When a parallel bilayer of GaSe with its upper layer shifted 5/12 of the cell's long diagonal from AbbA AbbA stacking (under a vertical pressure of 2 GPa, sites lettered from the bottom, anions in capitals, AbbA BccB is at 1/3) is calculated with r2SCAN+rVV10 (remark: not checked against measurements), the energy (enthalpy) relative to AbbA BccB stacking is 17.04 meV per unit cell, the interlayer spacing between the facing atomic planes is 3.069 Å and the electrostatic potential step (vacuum above minus below) is -21.5 mV.